Calculated properties

[r²SCAN] Al8 Au5 La2 Si2 (No. 65): spectral width of the hyperbolic regime = 0.00 eV, average interband ε₂ between 800 and 2500 nm = 37
[r²SCAN] Co1 Ga1 V1 (No. 194): spectral width of the hyperbolic regime = 0.00 eV, average interband ε₂ between 800 and 2500 nm = 53
[r²SCAN] Ca1 Ni1 Zn2 (No. 63): spectral width of the hyperbolic regime = 0.00 eV, average interband ε₂ between 800 and 2500 nm = 34
[r²SCAN] La1 Sn2 Zn2 (No. 139): spectral width of the hyperbolic regime = 0.00 eV, average interband ε₂ between 800 and 2500 nm = 33